Relaxed structures from a DFT study of B on C's site next to Si on C's site in C (Fd-3m)

They can include metastable forms, forms that only their symmetry keeps from distorting, and reference structures, such as a clean host or a free molecule. Many lattices were held, and may come from another functional. Learned potentials proposed many of the starting structures, and made any amorphous part.

A supercell with the defect (1 B, 94 C and 1 Si atoms, charge +1), relaxed in r2SCAN:
96
Lattice="-7.1196 3.5598 3.5598 -7.1196 -5.3397 1.7799 0 1.7799 8.8994" pbc="T T T"
C -4.005 -2.225 1.325
C -2.225 -0.425 1.316
C -6.686 -4.899 2.221
C -4.938 -3.127 2.187
C -3.106 -1.296 2.189
C -4.893 0.453 2.216
C -1.333 0.453 2.225
C -7.564 -4.003 3.115
C -5.799 -2.221 3.103
C -7.559 -0.444 3.119
C -4.004 -0.422 3.098
C -5.781 1.334 3.106
C -2.223 1.339 3.113
C -4.91 -1.314 3.95
C -10.235 -3.12 4
C -6.676 -3.112 4.009
C -8.457 -1.333 4.008
C -6.675 0.448 3.997
C -3.114 0.45 4.006
C -8.457 2.229 4
C -4.901 2.217 4
C -11.129 -2.241 4.878
C -7.569 -2.223 4.896
C -9.351 -0.442 4.893
C -5.811 -0.415 4.909
C -2.201 -0.42 4.898
C -7.563 1.337 4.887
C -4.003 1.336 4.892
C -5.808 3.089 4.889
B -4.213 -2.004 5.114
C -8.456 -3.112 5.786
C -10.249 -1.356 5.765
C -6.68 -1.332 5.787
C -8.44 0.45 5.763
C -4.897 0.451 5.785
C -1.323 0.457 5.787
C -6.684 2.217 5.78
C -3.118 2.221 5.785
C -11.256 -0.532 6.588
C -9.265 1.461 6.594
C -7.559 -3.999 6.675
C -9.351 -2.226 6.676
C -5.808 -2.209 6.699
C -7.573 -0.438 6.681
C -4.016 -0.426 6.692
C -5.788 1.339 6.676
C -2.221 1.336 6.674
C -7.545 3.135 6.675
C -6.673 -3.126 7.566
C -12.057 -1.375 7.552
C -8.437 -1.359 7.57
C -4.896 -1.334 7.57
C -6.672 0.445 7.565
Si -10.257 0.462 7.585
C -3.107 0.451 7.57
C -4.897 2.222 7.565
C -8.416 2.264 7.554
C -6.673 4.007 7.564
C -11.124 -2.234 8.453
C -7.562 -2.233 8.453
C -12.919 -0.458 8.458
C -5.788 -0.443 8.456
C -7.555 1.337 8.455
C -4.006 1.335 8.453
C -5.78 3.114 8.454
C -9.262 -0.527 8.579
C -8.457 -3.121 9.348
C -6.683 -1.339 9.337
C -4.897 0.445 9.343
C -6.67 2.225 9.345
C -3.112 2.225 9.345
C -10.224 -1.373 9.382
C -12.026 0.385 9.363
C -8.415 0.433 9.384
C -10.157 2.245 9.364
C -5.808 -2.23 10.208
C -5.78 1.335 10.233
C -7.558 3.115 10.234
C -4.003 3.111 10.229
C -9.343 -2.244 10.252
C -11.123 -0.462 10.255
C -7.544 -0.445 10.253
C -9.32 1.339 10.257
C -12.012 -1.345 11.132
C -8.453 -1.336 11.133
C -10.233 0.445 11.129
C -6.674 0.444 11.129
C -8.443 2.227 11.137
C -6.674 4.004 11.124
C -12.901 -0.452 12.011
C -9.342 -0.446 12.017
C -11.122 1.333 12.014
C -9.341 3.116 12.014
C -7.565 4.89 12.009
C -12.02 0.44 12.897
C -10.239 2.226 12.902

A supercell with the defect (1 B, 94 C and 1 Si atoms, charge +1), relaxed in HSE06:
96
Lattice="-7.1196 3.5598 3.5598 -7.1196 -5.3397 1.7799 0 1.7799 8.8994" pbc="T T T"
C -4.005 -2.225 1.324
C -2.223 -0.425 1.315
C -6.686 -4.9 2.22
C -4.939 -3.127 2.184
C -3.106 -1.295 2.187
C -4.893 0.453 2.215
C -1.333 0.453 2.224
C -7.563 -4.004 3.115
C -5.799 -2.224 3.1
C -7.559 -0.445 3.119
C -4.002 -0.422 3.096
C -5.78 1.333 3.106
C -2.222 1.339 3.113
C -4.906 -1.317 3.941
C -10.235 -3.121 4
C -6.676 -3.113 4.008
C -8.456 -1.334 4.008
C -6.674 0.447 3.996
C -3.114 0.45 4.005
C -8.456 2.228 3.999
C -4.901 2.216 4
C -11.128 -2.241 4.878
C -7.567 -2.223 4.896
C -9.351 -0.443 4.893
C -5.809 -0.417 4.91
C -2.199 -0.42 4.896
C -7.563 1.336 4.887
C -4.003 1.336 4.891
C -5.808 3.088 4.888
B -4.234 -1.981 5.137
C -8.456 -3.112 5.786
C -10.25 -1.356 5.765
C -6.682 -1.331 5.787
C -8.443 0.451 5.765
C -4.897 0.452 5.786
C -1.323 0.458 5.787
C -6.684 2.217 5.78
C -3.118 2.221 5.785
C -11.258 -0.533 6.587
C -9.266 1.465 6.594
C -7.558 -3.999 6.674
C -9.351 -2.225 6.676
C -5.806 -2.207 6.698
C -7.573 -0.437 6.681
C -4.016 -0.425 6.693
C -5.788 1.338 6.675
C -2.22 1.337 6.674
C -7.544 3.135 6.673
C -6.672 -3.126 7.566
C -12.059 -1.377 7.552
C -8.44 -1.357 7.57
C -4.896 -1.333 7.572
C -6.673 0.445 7.565
Si -10.265 0.468 7.59
C -3.107 0.451 7.57
C -4.897 2.222 7.565
C -8.416 2.266 7.555
C -6.673 4.007 7.564
C -11.124 -2.235 8.453
C -7.562 -2.232 8.452
C -12.918 -0.46 8.455
C -5.788 -0.443 8.456
C -7.555 1.337 8.455
C -4.005 1.335 8.454
C -5.78 3.114 8.454
C -9.263 -0.526 8.583
C -8.456 -3.122 9.348
C -6.684 -1.339 9.336
C -4.897 0.445 9.342
C -6.67 2.225 9.345
C -3.112 2.224 9.344
C -10.225 -1.375 9.384
C -12.023 0.378 9.361
C -8.415 0.434 9.385
C -10.153 2.245 9.364
C -5.808 -2.23 10.206
C -5.78 1.335 10.232
C -7.557 3.116 10.234
C -4.002 3.111 10.229
C -9.342 -2.245 10.253
C -11.12 -0.464 10.256
C -7.543 -0.446 10.254
C -9.318 1.337 10.258
C -12.012 -1.346 11.132
C -8.452 -1.337 11.133
C -10.233 0.445 11.13
C -6.673 0.444 11.128
C -8.443 2.227 11.137
C -6.674 4.004 11.123
C -12.9 -0.453 12.011
C -9.341 -0.446 12.017
C -11.122 1.332 12.014
C -9.34 3.115 12.015
C -7.565 4.89 12.009
C -12.02 0.439 12.896
C -10.238 2.226 12.902

A supercell with the defect (1 B, 94 C and 1 Si atoms, charge +1), relaxed in PBEsol:
96
Lattice="-7.1196 3.5598 3.5598 -7.1196 -5.3397 1.7799 0 1.7799 8.8994" pbc="T T T"
C -4.005 -2.225 1.325
C -2.224 -0.424 1.315
C -6.686 -4.9 2.22
C -4.939 -3.126 2.186
C -3.107 -1.296 2.189
C -4.893 0.453 2.216
C -1.333 0.453 2.224
C -7.563 -4.004 3.115
C -5.799 -2.221 3.103
C -7.559 -0.444 3.119
C -4.004 -0.422 3.098
C -5.781 1.334 3.106
C -2.222 1.339 3.113
C -4.912 -1.311 3.948
C -10.235 -3.121 4
C -6.675 -3.112 4.009
C -8.456 -1.333 4.009
C -6.675 0.449 3.996
C -3.114 0.449 4.005
C -8.457 2.229 4
C -4.901 2.217 4
C -11.129 -2.241 4.877
C -7.568 -2.223 4.896
C -9.351 -0.442 4.894
C -5.811 -0.415 4.908
C -2.2 -0.42 4.897
C -7.563 1.337 4.886
C -4.003 1.336 4.892
C -5.809 3.088 4.889
B -4.22 -1.996 5.122
C -8.456 -3.112 5.786
C -10.248 -1.355 5.766
C -6.681 -1.332 5.787
C -8.441 0.45 5.764
C -4.896 0.451 5.785
C -1.322 0.458 5.787
C -6.684 2.216 5.78
C -3.118 2.221 5.785
C -11.26 -0.536 6.584
C -9.262 1.464 6.59
C -7.559 -3.999 6.675
C -9.351 -2.225 6.676
C -5.807 -2.21 6.698
C -7.574 -0.438 6.681
C -4.015 -0.427 6.69
C -5.788 1.338 6.675
C -2.221 1.337 6.674
C -7.544 3.136 6.674
C -6.673 -3.126 7.566
C -12.058 -1.376 7.553
C -8.438 -1.359 7.569
C -4.895 -1.335 7.57
C -6.672 0.444 7.564
Si -10.264 0.469 7.592
C -3.106 0.451 7.57
C -4.897 2.222 7.565
C -8.415 2.264 7.554
C -6.673 4.007 7.564
C -11.124 -2.234 8.453
C -7.561 -2.234 8.452
C -12.919 -0.458 8.458
C -5.787 -0.444 8.455
C -7.555 1.336 8.454
C -4.006 1.335 8.453
C -5.78 3.114 8.454
C -9.259 -0.531 8.582
C -8.457 -3.121 9.348
C -6.684 -1.339 9.336
C -4.897 0.445 9.342
C -6.67 2.225 9.345
C -3.112 2.224 9.345
C -10.225 -1.374 9.382
C -12.028 0.383 9.366
C -8.414 0.434 9.384
C -10.153 2.247 9.366
C -5.808 -2.23 10.207
C -5.78 1.335 10.232
C -7.558 3.115 10.234
C -4.003 3.11 10.229
C -9.343 -2.245 10.253
C -11.122 -0.462 10.255
C -7.543 -0.445 10.254
C -9.319 1.338 10.257
C -12.012 -1.346 11.132
C -8.452 -1.336 11.133
C -10.233 0.445 11.129
C -6.674 0.444 11.128
C -8.443 2.227 11.137
C -6.673 4.004 11.124
C -12.9 -0.453 12.011
C -9.341 -0.446 12.017
C -11.122 1.333 12.013
C -9.341 3.116 12.015
C -7.565 4.89 12.008
C -12.02 0.44 12.897
C -10.238 2.226 12.902

A supercell with the defect (1 B, 94 C and 1 Si atoms, charge +1), relaxed in RPBE:
96
Lattice="-7.1196 3.5598 3.5598 -7.1196 -5.3397 1.7799 0 1.7799 8.8994" pbc="T T T"
C -4.005 -2.225 1.325
C -2.224 -0.425 1.316
C -6.685 -4.9 2.22
C -4.938 -3.126 2.186
C -3.107 -1.297 2.189
C -4.893 0.453 2.216
C -1.333 0.453 2.224
C -7.563 -4.004 3.115
C -5.799 -2.222 3.103
C -7.559 -0.444 3.119
C -4.003 -0.423 3.098
C -5.781 1.334 3.106
C -2.222 1.339 3.113
C -4.911 -1.312 3.948
C -10.235 -3.12 4
C -6.675 -3.112 4.008
C -8.456 -1.333 4.009
C -6.675 0.449 3.996
C -3.114 0.449 4.005
C -8.457 2.229 4
C -4.9 2.217 4
C -11.129 -2.241 4.878
C -7.568 -2.223 4.896
C -9.351 -0.442 4.894
C -5.811 -0.416 4.908
C -2.2 -0.42 4.897
C -7.564 1.337 4.886
C -4.003 1.336 4.892
C -5.808 3.088 4.889
B -4.219 -1.997 5.121
C -8.456 -3.112 5.786
C -10.248 -1.355 5.766
C -6.681 -1.332 5.787
C -8.441 0.45 5.764
C -4.896 0.451 5.785
C -1.323 0.457 5.787
C -6.684 2.216 5.78
C -3.118 2.222 5.785
C -11.257 -0.534 6.586
C -9.264 1.462 6.592
C -7.559 -3.999 6.674
C -9.351 -2.225 6.676
C -5.807 -2.209 6.698
C -7.574 -0.438 6.681
C -4.015 -0.427 6.69
C -5.788 1.338 6.675
C -2.221 1.337 6.674
C -7.545 3.135 6.674
C -6.673 -3.126 7.566
C -12.057 -1.375 7.553
C -8.439 -1.358 7.569
C -4.895 -1.335 7.57
C -6.672 0.444 7.564
Si -10.266 0.471 7.593
C -3.106 0.451 7.57
C -4.897 2.222 7.565
C -8.416 2.264 7.555
C -6.673 4.007 7.564
C -11.124 -2.234 8.453
C -7.562 -2.233 8.452
C -12.919 -0.458 8.457
C -5.788 -0.444 8.455
C -7.555 1.336 8.455
C -4.006 1.335 8.453
C -5.78 3.114 8.454
C -9.261 -0.529 8.58
C -8.456 -3.121 9.348
C -6.683 -1.339 9.336
C -4.897 0.445 9.342
C -6.67 2.225 9.345
C -3.112 2.224 9.345
C -10.225 -1.373 9.382
C -12.027 0.383 9.365
C -8.415 0.434 9.383
C -10.154 2.246 9.365
C -5.808 -2.23 10.207
C -5.78 1.335 10.232
C -7.558 3.115 10.234
C -4.003 3.11 10.229
C -9.343 -2.245 10.252
C -11.122 -0.462 10.255
C -7.543 -0.445 10.253
C -9.32 1.338 10.257
C -12.012 -1.346 11.132
C -8.452 -1.336 11.133
C -10.233 0.445 11.129
C -6.673 0.444 11.128
C -8.443 2.227 11.137
C -6.674 4.004 11.124
C -12.9 -0.453 12.011
C -9.341 -0.446 12.017
C -11.122 1.333 12.014
C -9.341 3.116 12.015
C -7.565 4.89 12.008
C -12.02 0.44 12.897
C -10.238 2.226 12.902
